{"formula": "MnFeBi", "sg": "P-62m", "xc": "PET-OMat-S (machine-learned potential)", "E_form [eV per atom]": 0.57}